{"compound": "rutile-type manganese(II) fluoride", "method": "revPBE", "calculated smallest direct gap [eV]": 2.54, "lab value": "band gap = 9.0 eV (rutile)"}
{"compound": "rubidium lead chloride (RbPb2Cl5)", "space_group": "P21/c", "system": "r2SCAN+rVV10 optimized structure", "method": "PBE0", "calculated smallest direct gap [eV]": 5.43, "lab value": "band gap = 4.83 eV (monoclinic)"}
{"compound": "L21 MnRh2Sn", "method": "rVV10", "remark": "in its own antiferromagnetic order", "net spin moment [μ_B/atom]": 0.00, "lab value": "saturation moment per atom = 0.775 μB (Heusler, 5 K)"}
{"compound": "pyrochlore yttrium dititanate", "method": "HSE06+D3", "remark": "the highest of several", "LO phonon frequency at Γ [cm-1]": 767}